DFT-r2SCAN predicts that Ag3CeF7 in Cm, #8 has an E_form of -2.4 eV/atom.